hybrid DFT (HSE06) gives Sc on Si's site in diamond cubic Si in Fd-3m (charge 0, spin 1/2, about Cs symmetry, nucleus: Si with 4 Si at 2.32 to 2.36 Å, 2.32 Å from the atom with the most spin) (remark: sensitive to the k-mesh; rough, as it's sensitive to the k-mesh; the isotropic part lacks core polarization) a smallest-magnitude principal value of the ²⁹Si hyperfine tensor of 2.67 MHz, a ²⁹Si A-tensor principal component of second-largest magnitude of 9.16 MHz and a ²⁹Si HF tensor principal value Aii (largest in magnitude) of 12.1 MHz.